Calculated properties

Calculations on a nanosheet of zinc chloride (ZnCl2) (isotropic in-plane strain of +1.5%) with PBEsol+U yield a strain energy of 2.778 meV/atom and a mean in-plane stress (σxx + σyy)/2 (negative in compression) of 0.914 N/m.